[PBE0-D3(BJ)//ωB97X-D3(BJ)] the gas-phase dissociative electron attachment e⁻ + tBuCl → CH3CCl(CH2)CH3 + H⁻, parent molecule: tert-butyl chloride (remark: not checked against measurements): reaction threshold energy from thermochemistry at 0 K = 3.56 eV
[PBEsol + non-self-consistent spin-orbit coupling on rescaled r2SCAN geometries] MoP (#187), freestanding 0.48 nm (0001) film, 3-layer slab, P-terminated on both sides (remark: a lower magnetic state may have been missed): Fermi-level DOS per atom = 1.24 states/(eV atom)
[harmonic transition-state theory on r2SCAN+rVV10//rev-vdW-DF2] reaction CH3C(O)CHCHCHCH* + O* → CH2C(O)CHCHCHCH* + OH* on the Rh(111) surface (remark: the same calculation in rev-vdW-DF2 missed its lab check on barriers; the barrier may be too low, as DFT didn't follow the whole path; the slab's lower magnetic state isn't used): log₁₀(k1/s⁻¹), forward step, per site with θ = 1 for each adsorbed reactant, T = 200 °C = 2.0, log₁₀(k1/s⁻¹), forward step, per site with θ = 1 for each adsorbed reactant, T = 300 °C = 3.9, log₁₀(k1/s⁻¹), forward step, per site with θ = 1 for each adsorbed reactant, T = 400 °C = 5.2, lg(k_rev/s⁻¹) at 300 °C, site-normalised, unit coverages = 3.2
[DD-PBE0] self-trapped holes (a peroxide at charge +2) in amorphous In-Ga-Zn oxide (In:Ga:Zn = 2:1:3), on atoms within a few Å of an O site at the top of the valence band, originally bonded to Zn at 1.88 Å, Zn at 1.91 Å, Zn at 1.93 Å, Zn at 1.99 Å (remark: a learned potential made the glass; not checked against measurements, and a related check on crystals missed; one site in one model): transition level (2+/0) below Ec = 1.67 eV, transition level (2+/0) above Ev = 1.22 eV
[DFT-r2SCAN] a-GaZnO (Ga:Zn = 1:2), O atom (bonded to 1 Ga and 3 Zn; to 1 Ga and 2 Zn without the defect; 3.07 Å from the defect) at an O vacancy (charge +2; the missing O was bonded to 2 Ga and 2 Zn; nearest metals Ga at 2.1 Å, Zn at 2.4 Å, Zn at 2.8 Å, Ga at 3.0 Å and Zn at 3.4 Å) (remark: not checked against measurements; a learned potential made the glass; includes a lasting rearrangement of the glass; without the cell's charged background, about 0.2 eV higher per unit of positive charge; with the core hole its sign may differ): initial-state chemical shift of the O 1s binding energy from its mean in the defect-free film = 0.53 eV, O 1s binding energy shift without final-state effects, relative to the same atom in the absence of the defect = 0.70 eV
[PBEsol on rescaled r2SCAN geometries] RhAl (Pm-3m), free-standing 0.57 nm diameter [110] nanowire, 8 atoms per repeat, as Al4Rh4, 300 K, current along the wire (remark: not checked against measurements): G_ball = 3.53 G₀, Sharvin conductance per unit area = 1.10 ×10¹⁵ S/m², Sharvin conductance per unit area relative to the bulk value = 2.59, conductivity normalised by its bulk value at the same constant τ = 2.25
[DFT-HSE06] one Cl atom replacing one O atom in amorphous In-Ga-Zn oxide (In:Ga:Zn atomic ratio 1:3:6), at an O site originally bonded to In at 2.12 Å, Zn at 2.15 Å, In at 2.29 Å, In at 2.41 Å, Fermi level at the conduction band minimum, against ½Cl2 and ½O2 (remark: a learned potential made the glass; not checked against measurements; one site in one model; includes a lasting rearrangement of the glass): E_form, charge state +1 = 0.75 eV
[DFT-r2SCAN] noncentrosymmetric orthorhombic Pca2₁ polymorph of ZrO2, (011)-oriented film, -2% biaxial strain (remark: not checked against measurements): tr(ε^S)/3 (static, relative) = 24.6, static dielectric constant normal to the film at fixed strain = 26.7, average high-frequency dielectric constant ε∞ = 5.05, static dielectric constant along the long a axis at fixed strain = 20.6, static dielectric tensor component ε22 at constant strain = 26.7, static dielectric constant parallel to the polarization axis c at constant strain = 26.6